Crystal  System  Theory  Expectation value of the S² operator with the atoms 0.1 Å apart  Expectation value of the S² operator with the atoms 0.125 Å apart  Expectation value of the S² operator with the atoms 0.15 Å apart  Expectation value of the S² operator with the atoms 0.2 Å apart  Expectation value of the S² operator with the atoms 0.25 Å apart  Expectation value of the S² operator with the atoms 0.3 Å apart
carbon–iron neutral-atom pair in isolation  lowest-lying state found, unrestricted orbitals  scalar-relativistic r2SCAN  2.00  2.00  2.00  2.00  0.00  0.00